According to HSE, tetragonal mercury beryllium telluride HgBe3Te4 in #121 has a computed bandgap energy of 1.9 eV. According to r²SCAN, tetragonal manganese titanium nitride MnTiN in #129 has a maximum atomic magnetic moment μ_max of 2.97 μB, a saturation magnetisation μ_0M_s of 0.00 T, an abs((N_↑ − N_↓)/(N_↑ + N_↓)) at EF of 0.0 % and an energy by which FM order is favored over the best competing order of -81 meV per magnetic atom.